First-principles data

compound; system; theory; remark; quadrupole coupling C_Q of ¹⁷O [MHz]
melt-quenched amorphous InGaZnO4 (quench rate 270 K/ps); O atom (bonded to 2 In and 2 Zn at 1.95 to 2.27 Å), quenched structure 2, no defects; HSE06 on r2SCAN geometries; "such values missed their lab check; a learned potential made the glass"; 2.51